Computed values

According to GGA-PBEsol, CsRbCoH5 (space group P2_1/m) has a ΔHf of -0.19 eV atom⁻¹.
At the r²SCAN level, MgSb (space group P6_3/mmc) shows an energy width of the hyperbolic regime of 0.00 eV, a C*ab of 26, a CIELAB L* of 71, a CIE a* of 24, a yellowness (b*) of 10 and a lowest principal plasma energy of 5.09 eV.
According to r2SCAN+rVV10, TlGaAs2 (space group Pmc2_1) has a ρ of 6.75 g cm⁻³, a ΔE vs. competing phases of 80 meV per atom, a cohesive energy Ec of 3.02 eV atom⁻¹ and a DOS at EF of 0.00 per eV per atom.
At the r²SCAN level, CsLiHfTe3 (space group Cmcm) shows an average volume per atom of 33.5 A^3/atom.
According to PBEsol with Hubbard-I f levels, Yb2Ge (space group Fm-3m) has a computed Hubbard-I band gap, where it vanishes or is determined by a 4f level of 0.0 eV.
At the a learned potential, which relaxed it where DFT didn't level, Ti4GeC3 (space group R-3m) shows a volume after relaxation with a machine-learning potential only of 11.67 A^3/atom, a MLFF formation energy at the MLFF-optimized geometry of -0.861 eV atom⁻¹ and a MLIP hull distance at the MLIP-optimized geometry of 34 meV per atom.
According to r2SCAN+rVV10, CsSnCl3 (space group R3m) has a min. optical phonon freq. (Γ point) of 30 cm-1, an ω_max(Γ) with LO–TO splitting of 240 cm-1 and an average polar-mode frequency ⟨ω⟩ of 57 cm-1.
At the GGA-PBEsol level, YThB4C2 (space group Pmm2) shows a ΔHf of -0.51 eV atom⁻¹.